Simulation summary

[WC] InSc₂YN₄ [Pmm2], +2% (001) biaxial strain: directional harmonic mean hole mass ⟨1/m_h*⟩⁻¹ = 0.340 mₑ
[DFT (PBE)] NbGaNa₈O₈ [C2/m]: DOS near E_F (about ±0.4 eV) = 0.257 states/eV per atom
[DFT (r2SCAN)] Nb₃Ti₄ZrN₈ [R3m], at 5 GPa: unit-cell parameter a = 3.047 Å, unit-cell parameter c = 60.32 Å, theoretical density = 6.919 g/cm3, avg. NN distance r_NN = 2.139 Å, shortest bond length from Nb to its first coordination sphere = 2.191 Å, maximum distance from Nb to its first-shell neighbors = 2.205 Å
[DFT-LDA] MgGeO₂ [P4/nmm] (remark: doubtful: it includes the strain energy of another functional's geometry): enthalpy of formation = -1.98 eV atom⁻¹
[DFT (r2SCAN)] VWNb₂O₈ [Cmm2]: maximum distance from W to its first-shell neighbors = 2.083 Å
[PET-OMAD-S (machine-learned potential)] Ta4NbC5 [C2/m]: bulk modulus B = 301 GPa
[DFT (PBEsol)] LiNbO3-type ZnSnO3 [R3c], +2% uniaxial strain along [11-20]: directional harmonic mean hole mass ⟨1/m_h*⟩⁻¹ = 2.428 mₑ, strain energy per atom = 2.984 meV atom⁻¹, uniaxial tensile stress (negative in compression) = 4.431 GPa
[DFT (PBE)] Ga₈P₃As₂Sb₃ [P3m1]: average volume per atom = 24.9 Å³/atom
[DFT (PBE)] MnSiS₃, 2D slab (remark: doubtful: it includes the strain energy of another functional's geometry): enthalpy of formation = -0.43 eV atom⁻¹
[DFT (PBEsol)] TaTiGe₂ [Pmm2], +2% (100) biaxial strain: calculated E_gap = 0.00 eV
[DFT (PBE)] TiMg₂SiO₆ [R3], -2% [11̄00] uniaxial strain: calculated E_g (direct) = 3.423 eV
[LAK] Co₂Pt₄Ge₃ [Amm2], +1% (001) biaxial strain: DOS near E_F (about ±0.2 eV) = 0.329 states/eV per atom, DOS spin polarization near E_F = -35.31 %, maximum site-projected spin moment = 1.600 Bohr magnetons